tetragonal ordered Sc0.625Al0.375N (P4mm), neutral V_{Sc} center (site 1 of 4), 32-atom cell / HSE06 / calculated E_LUMO − E_HOMO 0.000 eV
monoclinic hafnium dioxide (100) surface, 5.0 Å film / mBEEF / conduction band minimum below the vacuum level 3.70 eV [experiment: HfO2 (phase not stated): electron affinity = 2.7 eV]
trigonal Co2Fe (10-10) surface (P-3m1), 10.2 Å film / LDA / magnetic moment 2.01 Bohr magnetons per atom
orthorhombic Bi2LaSb2 (010) surface (Cmcm), 13.7 Å film / r2SCAN / WF 4.09 eV
orthorhombic silicon(IV) sulfide, Rh_{Si} center, 6.25% Rh / DD-PBE0 / calculated E_LUMO − E_HOMO 2.103 eV / total spin moment m_s of the cell 1 μ_B / largest local magnetic moment (spin contribution) 0.515 μ_B
monoclinic ordered SiSe0.75S0.25 (C2) / r²SCAN+rVV10 / cell volume per atom 25.7 Å^3/atom
rhombohedral SnCdPb2Se4 (R-3m), neutral Pb_{Sn} center, 32-atom cell, from the pure elements / r2SCAN / formation energy -0.53 eV
perovskite strontium hafnium sulfide, Pb_{Sr} center, 1 in 8 / LDA (remark: doubtful: it includes the strain energy of another functional's geometry) / substitutional energy 3.72 eV